With optB86b-vdW, we obtain for rutile WO2 a calculated electronic band gap of 0.00 eV.
With DFT (r2SCAN), we obtain for KTe in #55 (-0.8% (001) biaxial strain) a calculated electronic band gap of 1.07 eV.